{"compound": "Cd3 S1 Te2", "space_group": "#156", "system": "substitutional gallium on the cadmium site", "method": "the study of a defect (r2SCAN+rVV10, against HSE06's band edges)", "formation energy of the defect with the Fermi level at mid-gap, under growth conditions that favour it [eV]": -0.16, "formation energy of the defect on its preferred site (Fermi level at midgap, most favourable chemical potentials) [eV]": -0.16}
{"compound": "Ag1 In1 Mg2 S4", "space_group": "#8", "method": "DFT (r2SCAN)", "density ρ [g/cc]": 3.52, "energy above the lowest-energy combination of other phases [meV atom⁻¹]": 37, "E_coh [eV per atom]": 3.65}